Relaxed structures from a DFT study of Sc on Ir's site at the 1/2⟨110⟩ 60° dislocation in Ir (Fm-3m)

They can include metastable forms and reference structures, such as a clean host or a free molecule. Learned potentials proposed many of the starting structures, and made any amorphous part.

The defect in the dipole's cell (Ir629Sc), relaxed in PBEsol with the first 417 atoms held:
630
Lattice="41.2196 0 -0.6772 1.2199 26.5685 0.7014 0 0 8.1259" pbc="T T T"
Ir 34.02 0.874 -0.262
Ir 29.19 1.041 -0.292
Ir 24.336 1.26 -0.314
Ir 38.848 0.854 -0.192
Ir 35.643 3.057 -0.193
Ir 30.854 3.17 -0.224
Ir 26.027 3.374 -0.24
Ir 32.51 5.323 -0.163
Ir 27.737 5.492 -0.171
Ir 22.82 5.698 -0.175
Ir 40.429 3.069 -0.131
Ir 37.247 5.254 -0.142
Ir 24.94 7.872 -0.109
Ir 20.484 8.04 -0.073
Ir 26.536 10.019 -0.053
Ir 16.011 7.983 0.024
Ir 21.998 10.23 -0.01
Ir 23.564 12.403 0.025
Ir 17.475 10.246 0.074
Ir 19.005 12.484 0.07
Ir 15.953 14.682 0.139
Ir 20.551 14.695 0.09
Ir 22.118 16.889 0.12
Ir 12.946 10.178 0.213
Ir 14.444 12.432 0.158
Ir 11.351 14.57 0.23
Ir 23.715 19.074 0.159
Ir 25.382 21.24 0.206
Ir 11.497 7.925 0.259
Ir 9.859 12.287 0.304
Ir 27.056 23.379 0.269
Ir 28.732 25.497 0.338
Ir 23.893 25.694 0.313
Ir 8.376 9.992 0.387
Ir 5.27 12.09 0.448
Ir 6.76 14.384 0.36
Ir 2.274 7.549 0.544
Ir 6.922 7.704 0.468
Ir 3.773 9.811 0.503
Ir 2.463 0.949 0.604
Ir 3.997 3.19 0.607
Ir 0.762 5.301 0.563
Ir 5.506 5.436 0.586
Ir 7.292 1.122 0.678
Ir 8.803 3.365 0.669
Ir 10.305 5.602 0.677
Ir 12.145 1.304 0.775
Ir 17.028 1.386 0.948
Ir 13.699 3.519 0.879
Ir 21.9 1.357 1.022
Ir 18.641 3.585 1.041
Ir 36.431 0.846 1.119
Ir 31.609 0.943 1.074
Ir 26.766 1.15 1.052
Ir 33.252 3.097 1.143
Ir 28.447 3.265 1.122
Ir 23.597 3.489 1.104
Ir 15.245 5.711 1.092
Ir 38.034 3.048 1.187
Ir 34.88 5.274 1.2
Ir 39.614 5.263 1.228
Ir 30.131 5.398 1.186
Ir 25.317 5.599 1.183
Ir 20.22 5.746 1.175
Ir 27.206 7.746 1.238
Ir 18.258 8.008 1.315
Ir 22.705 7.995 1.259
Ir 24.265 10.141 1.319
Ir 2.131 25.277 1.271
Ir 19.733 10.259 1.379
Ir 21.284 12.469 1.398
Ir 22.851 14.649 1.43
Ir 5.482 23.209 1.39
Ir 6.988 25.452 1.382
Ir 13.752 7.978 1.495
Ir 15.216 10.219 1.49
Ir 16.726 12.467 1.462
Ir 13.652 14.636 1.533
Ir 18.251 14.704 1.465
Ir 24.428 16.827 1.468
Ir 15.171 16.891 1.512
Ir 19.802 16.921 1.481
Ir 12.038 19.034 1.535
Ir 16.707 19.131 1.51
Ir 21.382 19.122 1.511
Ir 8.789 21.141 1.481
Ir 13.537 21.285 1.504
Ir 18.272 21.353 1.531
Ir 10.291 23.387 1.456
Ir 15.081 23.522 1.514
Ir 11.82 25.629 1.454
Ir 12.154 12.372 1.579
Ir 9.054 14.484 1.645
Ir 10.546 16.768 1.584
Ir 7.398 18.868 1.626
Ir 23.007 21.306 1.554
Ir 24.653 23.467 1.613
Ir 19.867 23.557 1.579
Ir 16.652 25.742 1.564
Ir 21.483 25.749 1.647
Ir 9.222 7.81 1.74
Ir 10.664 10.097 1.656
Ir 7.565 12.187 1.735
Ir 5.95 16.577 1.71
Ir 26.309 25.604 1.682
Ir 6.079 9.893 1.807
Ir 0.049 0.886 1.904
Ir 1.602 3.119 1.934
Ir 3.131 5.362 1.928
Ir 4.603 7.618 1.871
Ir 4.875 1.031 1.997
Ir 6.399 3.274 1.99
Ir 7.892 5.521 1.958
Ir 9.719 1.218 2.072
Ir 11.224 3.461 2.081
Ir 14.583 1.353 2.225
Ir 19.468 1.397 2.347
Ir 16.165 3.555 2.34
Ir 12.782 5.647 2.277
Ir 34.02 0.874 2.447
Ir 29.19 1.041 2.416
Ir 24.336 1.26 2.395
Ir 21.138 3.581 2.435
Ir 38.848 0.854 2.517
Ir 35.643 3.057 2.515
Ir 30.854 3.17 2.485
Ir 26.027 3.374 2.469
Ir 32.51 5.323 2.546
Ir 27.737 5.492 2.538
Ir 17.706 5.741 2.507
Ir 22.82 5.698 2.534
Ir 40.429 3.069 2.577
Ir 37.247 5.254 2.567
Ir 24.94 7.872 2.6
Ir 20.484 8.04 2.636
Ir 16.011 7.983 2.732
Ir 26.536 10.019 2.656
Ir 21.998 10.23 2.698
Ir 23.564 12.403 2.733
Ir 4.559 25.355 2.693
Ir 17.475 10.246 2.783
Ir 19.005 12.484 2.778
Ir 15.953 14.682 2.848
Ir 20.551 14.695 2.799
Ir 17.486 16.921 2.847
Ir 22.118 16.889 2.828
Ir 6.395 21.055 2.807
Ir 11.166 21.22 2.848
Ir 7.888 23.301 2.78
Ir 12.688 23.464 2.837
Ir 9.407 25.544 2.772
Ir 12.946 10.178 2.922
Ir 14.444 12.432 2.867
Ir 11.351 14.57 2.938
Ir 12.857 16.839 2.896
Ir 9.711 18.96 2.923
Ir 14.371 19.093 2.871
Ir 19.045 19.142 2.863
Ir 23.715 19.074 2.867
Ir 25.382 21.24 2.915
Ir 15.905 21.333 2.87
Ir 20.639 21.343 2.898
Ir 17.475 23.554 2.904
Ir 14.233 25.7 2.857
Ir 11.497 7.925 2.968
Ir 9.859 12.287 3.013
Ir 8.244 16.68 2.993
Ir 27.056 23.379 2.977
Ir 22.258 23.529 2.953
Ir 28.732 25.497 3.046
Ir 23.893 25.694 3.022
Ir 19.07 25.762 2.969
Ir 8.376 9.992 3.096
Ir 6.76 14.384 3.069
Ir 6.922 7.704 3.177
Ir 3.773 9.811 3.212
Ir 5.27 12.09 3.156
Ir 2.463 0.949 3.312
Ir 3.997 3.19 3.316
Ir 0.762 5.301 3.272
Ir 5.506 5.436 3.295
Ir 2.274 7.549 3.253
Ir 7.292 1.122 3.386
Ir 8.803 3.365 3.377
Ir 10.305 5.602 3.386
Ir 12.145 1.304 3.484
Ir 13.699 3.519 3.587
Ir 17.028 1.386 3.657
Ir 21.9 1.357 3.731
Ir 18.641 3.585 3.749
Ir 36.431 0.846 3.828
Ir 31.609 0.943 3.783
Ir 26.766 1.15 3.761
Ir 28.447 3.265 3.831
Ir 23.597 3.489 3.813
Ir 15.245 5.711 3.801
Ir 38.034 3.048 3.895
Ir 33.252 3.097 3.852
Ir 34.88 5.274 3.908
Ir 39.614 5.263 3.937
Ir 30.131 5.398 3.894
Ir 25.317 5.599 3.892
Ir 20.22 5.746 3.883
Ir 27.206 7.746 3.947
Ir 18.258 8.008 4.023
Ir 22.705 7.995 3.968
Ir 24.265 10.141 4.028
Ir 2.131 25.277 3.98
Ir 19.733 10.259 4.088
Ir 21.284 12.469 4.106
Ir 22.851 14.649 4.139
Ir 5.482 23.209 4.098
Ir 6.988 25.452 4.091
Ir 13.752 7.978 4.203
Ir 15.216 10.219 4.199
Ir 16.726 12.467 4.17
Ir 13.652 14.636 4.241
Ir 18.251 14.704 4.174
Ir 24.428 16.827 4.177
Ir 15.171 16.891 4.221
Ir 19.802 16.921 4.19
Ir 12.038 19.034 4.244
Ir 16.707 19.132 4.218
Ir 21.382 19.122 4.219
Ir 8.789 21.141 4.19
Ir 13.537 21.285 4.213
Ir 18.272 21.353 4.239
Ir 10.291 23.387 4.164
Ir 15.081 23.522 4.222
Ir 11.82 25.629 4.163
Ir 12.154 12.372 4.288
Ir 10.546 16.768 4.292
Ir 7.398 18.868 4.335
Ir 23.007 21.306 4.263
Ir 24.653 23.467 4.322
Ir 19.867 23.557 4.287
Ir 16.652 25.742 4.273
Ir 9.222 7.81 4.449
Ir 10.664 10.097 4.365
Ir 7.565 12.187 4.444
Ir 9.054 14.484 4.353
Ir 5.95 16.577 4.419
Ir 26.309 25.604 4.39
Ir 21.483 25.749 4.355
Ir 6.079 9.893 4.516
Ir 0.049 0.886 4.613
Ir 1.602 3.119 4.642
Ir 3.131 5.362 4.637
Ir 4.603 7.618 4.579
Ir 4.875 1.031 4.705
Ir 6.399 3.274 4.699
Ir 7.892 5.521 4.667
Ir 9.719 1.218 4.78
Ir 11.224 3.461 4.79
Ir 14.583 1.353 4.933
Ir 16.165 3.555 5.048
Ir 12.782 5.647 4.985
Ir 29.19 1.041 5.125
Ir 24.336 1.26 5.103
Ir 19.468 1.397 5.056
Ir 21.138 3.581 5.144
Ir 34.02 0.874 5.156
Ir 38.848 0.854 5.226
Ir 35.643 3.057 5.224
Ir 30.854 3.17 5.194
Ir 26.027 3.374 5.178
Ir 27.737 5.492 5.246
Ir 17.706 5.741 5.216
Ir 22.82 5.698 5.243
Ir 40.429 3.069 5.286
Ir 32.51 5.323 5.254
Ir 37.247 5.254 5.275
Ir 24.94 7.872 5.308
Ir 20.484 8.04 5.344
Ir 16.011 7.983 5.441
Ir 26.536 10.019 5.365
Ir 21.998 10.23 5.407
Ir 23.564 12.403 5.442
Ir 4.559 25.355 5.402
Ir 17.475 10.246 5.492
Ir 19.005 12.484 5.487
Ir 20.551 14.695 5.508
Ir 22.118 16.889 5.537
Ir 6.395 21.055 5.516
Ir 7.888 23.301 5.489
Ir 12.688 23.464 5.546
Ir 9.407 25.544 5.481
Ir 12.946 10.178 5.63
Ir 14.444 12.432 5.576
Ir 11.351 14.57 5.647
Ir 15.953 14.682 5.556
Ir 12.857 16.839 5.605
Ir 17.486 16.921 5.556
Ir 9.711 18.96 5.631
Ir 14.371 19.093 5.58
Ir 19.045 19.142 5.572
Ir 23.715 19.074 5.576
Ir 11.166 21.22 5.557
Ir 25.382 21.24 5.623
Ir 15.905 21.333 5.579
Ir 20.639 21.343 5.607
Ir 17.475 23.554 5.613
Ir 14.233 25.7 5.565
Ir 11.497 7.925 5.676
Ir 9.859 12.287 5.722
Ir 8.244 16.68 5.702
Ir 27.056 23.379 5.686
Ir 22.258 23.529 5.662
Ir 23.893 25.694 5.73
Ir 19.07 25.762 5.678
Ir 8.376 9.992 5.804
Ir 6.76 14.384 5.778
Ir 28.732 25.497 5.755
Ir 6.922 7.704 5.885
Ir 3.773 9.811 5.921
Ir 5.27 12.09 5.865
Ir 2.463 0.949 6.021
Ir 3.997 3.19 6.024
Ir 0.762 5.301 5.981
Ir 5.506 5.436 6.003
Ir 2.274 7.549 5.961
Ir 7.292 1.122 6.095
Ir 8.803 3.365 6.086
Ir 10.305 5.602 6.094
Ir 12.145 1.304 6.192
Ir 13.699 3.519 6.296
Ir 17.028 1.386 6.366
Ir 21.9 1.357 6.439
Ir 36.431 0.846 6.537
Ir 31.609 0.943 6.492
Ir 26.766 1.15 6.47
Ir 28.447 3.265 6.539
Ir 23.597 3.489 6.521
Ir 18.641 3.585 6.458
Ir 15.245 5.711 6.509
Ir 38.034 3.048 6.604
Ir 33.252 3.097 6.561
Ir 34.88 5.274 6.617
Ir 39.614 5.263 6.645
Ir 30.131 5.398 6.603
Ir 25.317 5.599 6.6
Ir 20.22 5.746 6.592
Ir 27.206 7.746 6.655
Ir 18.258 8.008 6.732
Ir 22.705 7.995 6.677
Ir 24.265 10.141 6.737
Ir 2.131 25.277 6.689
Ir 19.733 10.259 6.796
Ir 21.284 12.469 6.815
Ir 22.851 14.649 6.848
Ir 5.482 23.209 6.807
Ir 6.988 25.452 6.799
Ir 13.752 7.978 6.912
Ir 15.216 10.219 6.908
Ir 16.726 12.467 6.879
Ir 18.251 14.704 6.882
Ir 24.428 16.827 6.886
Ir 15.171 16.891 6.929
Ir 19.802 16.921 6.899
Ir 16.707 19.132 6.927
Ir 21.382 19.122 6.928
Ir 8.789 21.141 6.899
Ir 13.537 21.285 6.922
Ir 18.272 21.353 6.948
Ir 10.291 23.387 6.873
Ir 15.081 23.522 6.931
Ir 11.82 25.629 6.871
Ir 12.154 12.372 6.997
Ir 13.652 14.636 6.95
Ir 10.546 16.768 7.001
Ir 7.398 18.868 7.043
Ir 12.038 19.034 6.952
Ir 23.007 21.306 6.971
Ir 24.653 23.467 7.03
Ir 19.867 23.557 6.996
Ir 16.652 25.742 6.982
Ir 10.664 10.097 7.074
Ir 9.054 14.484 7.062
Ir 5.95 16.577 7.128
Ir 26.309 25.604 7.099
Ir 21.483 25.749 7.064
Ir 9.222 7.81 7.158
Ir 6.079 9.893 7.224
Ir 7.565 12.187 7.153
Ir 0.049 0.886 7.322
Ir 3.131 5.362 7.346
Ir 4.603 7.618 7.288
Ir 4.875 1.031 7.414
Ir 1.602 3.119 7.351
Ir 6.399 3.274 7.407
Ir 7.892 5.521 7.376
Ir 9.719 1.218 7.489
Ir 11.224 3.461 7.498
Ir 14.583 1.353 7.642
Ir 12.782 5.647 7.694
Ir 19.468 1.397 7.765
Ir 16.165 3.555 7.757
Ir 21.138 3.581 7.852
Ir 17.706 5.741 7.925
Ir 4.559 25.355 8.11
Ir 6.395 21.055 8.225
Ir 7.888 23.301 8.198
Ir 9.407 25.544 8.19
Ir 12.857 16.839 8.313
Ir 17.486 16.921 8.265
Ir 9.711 18.96 8.34
Ir 14.371 19.093 8.289
Ir 19.045 19.142 8.28
Ir 11.166 21.22 8.266
Ir 15.905 21.333 8.287
Ir 20.639 21.343 8.316
Ir 12.688 23.464 8.254
Ir 17.475 23.554 8.321
Ir 14.233 25.7 8.274
Ir 8.244 16.68 8.411
Ir 22.258 23.529 8.371
Ir 19.07 25.762 8.387
Ir 34.148 7.499 -0.119
Ir 38.822 7.467 -0.116
Ir 29.502 7.641 -0.119
Ir 35.734 9.697 -0.085
Ir 40.366 9.703 -0.111
Ir 31.115 9.811 -0.073
Ir 37.291 11.904 -0.064
Ir 38.813 14.146 -0.052
Ir 40.342 16.382 -0.074
Ir 41.806 18.629 -0.053
Ir 32.683 11.963 -0.034
Ir 28.116 12.18 -0.007
Ir 34.259 14.143 0.002
Ir 29.707 14.348 0.036
Sc 35.82 16.376 0.03
Ir 25.145 14.57 0.064
Ir 31.281 16.503 0.082
Ir 26.725 16.739 0.108
Ir 32.856 18.632 0.139
Ir 37.324 18.619 0.097
Ir 28.337 18.902 0.158
Ir 35.246 20.878 0.218
Ir 30.18 21.047 0.21
Ir 40.238 20.885 0.266
Ir 36.838 23.024 0.34
Ir 31.9 23.154 0.286
Ir 3.664 16.477 0.446
Ir 38.467 25.217 0.426
Ir 33.595 25.282 0.364
Ir 2.171 14.211 0.516
Ir 41.78 23.075 0.461
Ir 0.67 11.953 0.553
Ir 36.483 7.469 1.238
Ir 41.159 7.496 1.235
Ir 31.818 7.556 1.234
Ir 33.421 9.732 1.277
Ir 38.052 9.678 1.257
Ir 28.818 9.903 1.288
Ir 34.992 11.925 1.309
Ir 39.588 11.918 1.265
Ir 30.398 12.071 1.335
Ir 36.544 14.119 1.335
Ir 41.1 14.163 1.255
Ir 38.09 16.364 1.34
Ir 3.973 20.986 1.344
Ir 25.84 12.298 1.363
Ir 31.983 14.236 1.374
Ir 27.429 14.463 1.405
Ir 33.542 16.404 1.421
Ir 39.555 18.621 1.403
Ir 29.006 16.629 1.45
Ir 35.064 18.6 1.487
Ir 30.612 18.782 1.507
Ir 26.034 19 1.513
Ir 32.652 20.932 1.566
Ir 37.775 20.866 1.593
Ir 27.771 21.152 1.565
Ir 29.473 23.273 1.631
Ir 39.32 23.044 1.738
Ir 34.342 23.054 1.657
Ir 36.028 25.222 1.743
Ir 31.161 25.385 1.703
Ir 4.466 14.287 1.794
Ir 40.91 25.243 1.844
Ir 1.461 9.747 1.895
Ir 2.971 12.011 1.86
Ir 1.39 16.412 1.884
Ir 2.84 18.655 1.853
Ir 1.478 20.938 2.415
Ir 34.148 7.498 2.59
Ir 38.822 7.468 2.595
Ir 29.502 7.64 2.589
Ir 35.733 9.689 2.623
Ir 40.367 9.702 2.597
Ir 31.113 9.809 2.636
Ir 40.357 16.38 2.639
Ir 37.297 11.883 2.65
Ir 32.693 11.983 2.675
Ir 28.116 12.18 2.702
Ir 38.819 14.137 2.659
Ir 34.268 14.167 2.705
Ir 29.705 14.344 2.744
Ir 35.821 16.356 2.728
Ir 41.809 18.635 2.657
Ir 3.046 23.114 2.666
Ir 25.145 14.57 2.772
Ir 31.265 16.51 2.802
Ir 26.725 16.74 2.818
Ir 37.3 18.571 2.784
Ir 32.847 18.641 2.857
Ir 28.334 18.902 2.865
Ir 35.251 20.9 2.938
Ir 30.181 21.047 2.919
Ir 40.236 20.881 2.977
Ir 31.9 23.156 2.995
Ir 5.107 18.754 3.08
Ir 36.847 23.032 3.051
Ir 38.467 25.218 3.134
Ir 33.595 25.283 3.073
Ir 2.172 14.21 3.224
Ir 3.664 16.476 3.156
Ir 41.777 23.073 3.169
Ir 0.671 11.952 3.26
Ir 36.484 7.466 3.947
Ir 41.16 7.497 3.943
Ir 31.818 7.557 3.943
Ir 33.421 9.736 3.984
Ir 38.05 9.687 3.967
Ir 28.818 9.904 3.998
Ir 34.993 11.928 4.017
Ir 39.595 11.915 3.973
Ir 30.4 12.072 4.043
Ir 36.542 14.133 4.045
Ir 41.105 14.154 3.963
Ir 38.079 16.358 4.05
Ir 25.84 12.299 4.071
Ir 31.985 14.24 4.084
Ir 27.427 14.465 4.114
Ir 33.556 16.405 4.122
Ir 39.544 18.616 4.109
Ir 3.973 20.984 4.053
Ir 29.015 16.628 4.161
Ir 35.078 18.585 4.184
Ir 30.606 18.787 4.216
Ir 26.034 19.001 4.222
Ir 32.663 20.941 4.276
Ir 37.766 20.856 4.291
Ir 27.771 21.152 4.273
Ir 29.472 23.273 4.34
Ir 39.317 23.043 4.446
Ir 34.351 23.056 4.365
Ir 31.16 25.384 4.412
Ir 4.465 14.286 4.503
Ir 36.028 25.223 4.453
Ir 1.462 9.747 4.604
Ir 2.972 12.011 4.569
Ir 1.381 16.411 4.596
Ir 2.843 18.652 4.561
Ir 40.908 25.242 4.552
Ir 1.477 20.937 5.123
Ir 34.148 7.498 5.299
Ir 38.821 7.469 5.3
Ir 29.502 7.64 5.297
Ir 35.733 9.689 5.332
Ir 40.367 9.702 5.307
Ir 31.114 9.809 5.344
Ir 37.298 11.882 5.342
Ir 40.359 16.377 5.329
Ir 32.693 11.984 5.386
Ir 28.115 12.18 5.41
Ir 38.822 14.136 5.361
Ir 34.267 14.169 5.429
Ir 41.805 18.634 5.366
Ir 3.047 23.114 5.375
Ir 29.704 14.344 5.454
Ir 25.144 14.57 5.482
Ir 35.821 16.359 5.455
Ir 31.267 16.507 5.493
Ir 26.726 16.739 5.524
Ir 32.851 18.637 5.549
Ir 37.296 18.58 5.527
Ir 28.334 18.902 5.576
Ir 35.245 20.902 5.633
Ir 30.182 21.047 5.628
Ir 40.237 20.884 5.685
Ir 31.9 23.155 5.703
Ir 5.106 18.754 5.789
Ir 36.841 23.033 5.755
Ir 38.464 25.217 5.844
Ir 33.595 25.282 5.782
Ir 2.172 14.21 5.934
Ir 3.664 16.476 5.861
Ir 41.78 23.074 5.878
Ir 0.671 11.952 5.972
Ir 36.483 7.468 6.656
Ir 41.159 7.496 6.652
Ir 31.818 7.556 6.651
Ir 33.421 9.733 6.691
Ir 38.051 9.678 6.678
Ir 28.817 9.903 6.707
Ir 34.992 11.926 6.725
Ir 39.588 11.917 6.683
Ir 30.397 12.071 6.75
Ir 36.547 14.109 6.741
Ir 41.1 14.163 6.673
Ir 38.09 16.361 6.749
Ir 25.84 12.299 6.78
Ir 31.982 14.236 6.794
Ir 27.429 14.464 6.823
Ir 33.543 16.403 6.833
Ir 39.551 18.619 6.814
Ir 3.974 20.985 6.761
Ir 29.006 16.63 6.871
Ir 35.068 18.604 6.899
Ir 30.613 18.782 6.923
Ir 26.034 19 6.931
Ir 32.652 20.932 6.982
Ir 37.773 20.876 6.988
Ir 27.771 21.152 6.982
Ir 29.473 23.273 7.048
Ir 34.342 23.053 7.078
Ir 31.161 25.385 7.12
Ir 4.465 14.287 7.212
Ir 39.321 23.046 7.156
Ir 36.027 25.221 7.162
Ir 1.461 9.747 7.312
Ir 2.972 12.011 7.277
Ir 1.389 16.412 7.305
Ir 2.841 18.654 7.268
Ir 40.91 25.243 7.26
Ir 1.478 20.936 7.833
Ir 3.047 23.114 8.083
Ir 5.106 18.754 8.497
